Simulation summary

BaZnMoF7 (P21/c) by time-dependent r2SCAN => energy loss at the strongest EEL peak by time-dependent density functional theory 26.4 eV
FeSi-type OsSi (P213) by time-dependent r2SCAN => energy loss at the strongest EEL peak by time-dependent density functional theory 24.8 eV
Cu2FeGeSe4 (Pmn21) by time-dependent r2SCAN => energy loss at the strongest EEL peak by time-dependent density functional theory 17.9 eV
Mo3Zn2N (P4132) by time-dependent r2SCAN => energy loss at the strongest EEL peak by time-dependent density functional theory 23.9 eV
NbO(AsO4) (Pnma) by time-dependent r2SCAN => energy loss at the strongest EEL peak by time-dependent density functional theory 21.5 eV
BaNiAl4 (Cmcm) by time-dependent r2SCAN => energy loss at the strongest EEL peak by time-dependent density functional theory 14.4 eV
cesium manganese(II) hexacyanoferrate(II) (Fm-3m) by time-dependent r2SCAN => energy loss at the strongest EEL peak by time-dependent density functional theory 20.3 eV
EuIr2Si2 (I4/mmm) by time-dependent r2SCAN => energy loss at the strongest EEL peak by time-dependent density functional theory 20.6 eV
Ag6OsCl12 (R-3) by time-dependent r2SCAN => energy loss at the strongest EEL peak by time-dependent density functional theory 22.7 eV
Y5Ir2O12 (C2/m) by time-dependent r2SCAN => energy loss at the strongest EEL peak by time-dependent density functional theory 37.0 eV
Al2Si2O7 (C2/m) by time-dependent r2SCAN => energy loss at the strongest EEL peak by time-dependent density functional theory 25.4 eV
Ca2LaRuO6 (Pc) by time-dependent r2SCAN => energy loss at the strongest EEL peak by time-dependent density functional theory 36.0 eV